Computed values

crystal & case & method & remark & result \\
\hline
gas-phase reaction Mn(CF3)(CO)5 → Mn(CO)5 + CF3 & - & a collision-limit estimate on r2SCAN-D4//PBE0-D3(BJ) & not checked against measurements & log10 of an upper bound on the high-pressure rate constant in s⁻¹ (200 °C) -5.0; log10 of an upper bound on the high-pressure rate constant in s⁻¹ (300 °C) -0.9; log10 of an upper bound on the high-pressure rate constant in s⁻¹ (400 °C) 2.0 \\
gaseous GeCl3(NEt2) & name: trichloro(diethylamino)germane & binary-encounter-Bethe (BEB) theory on Hartree-Fock orbitals with an ωB97M-V threshold & not checked against measurements & peak total electron-impact ionization cross section 23.8 Å²; electron energy at the peak of the ionization cross section 74 eV \\
Sr and Zr co-doped wurtzite GaN (12.5% and 12.5% of cation sites, respectively) & stress-free, one quasi-random Ga36Sr6Zr6N48 cell & r2SCAN+rVV10 & the same calculation in HSE06 missed its lab check & computed band gap (counting any defect levels) 1.19 eV \\
rhenium–bismuth neutral-atom pair in isolation & lowest electronic state found, head-on collision, by centre-of-mass energy & scalar-relativistic ωB97M-V & not checked against measurements & distance of closest approach (at 300 eV) 1.046 Å; distance of closest approach (at 1000 eV) 0.793 Å; distance of closest approach (at 3000 eV) 0.596 Å \\